{"compound": "WSi3 on amorphous ZrO2", "method": "r2SCAN meta-GGA", "remark": "a learned potential made the glass; this method failed a lab check: effective work function on HfO₂", "EWF [eV]": 3.937}
{"compound": "crystalline HfMoN2 on amorphous HfO2 with 2 O/nm² between them", "method": "r2SCAN meta-GGA", "remark": "a learned potential made the glass; this method failed its lab check", "EWF [eV]": 4.068}
{"compound": "crystalline Ta3Be in contact with amorphous HfO2, interfacial oxygen 4.5 nm⁻²", "method": "r2SCAN meta-GGA", "remark": "a learned potential made the glass; this method failed its lab check", "EWF [eV]": 3.820}
{"compound": "crystalline Ir3Zn in contact with amorphous HfO2, interfacial oxygen 2 nm⁻²", "method": "r2SCAN meta-GGA", "remark": "a learned potential made the glass; this method failed its lab check", "EWF [eV]": 5.189}